DFT results

gaseous MnCp(CO)2(CNMe)⁻, doublet, anion of: dicarbonyl(cyclopentadienyl)(methyl isocyanide)manganese by ωB97X-D3(BJ) (remark: the ion is at best metastable) -> charge on the Mn atom from Hirshfeld population analysis (HPA) -0.01 e, total Hirshfeld charge of the cyclopentadienyl group -0.24 e, stockholder (Hirshfeld) charge on each carbon monoxide ligand -0.19 e, Hirshfeld charge on the methyl isocyanide ligand -0.37 e, Hirshfeld Nα − Nβ for the Mn atom 0.39, Hirshfeld spin population on the Cp ligand 0.06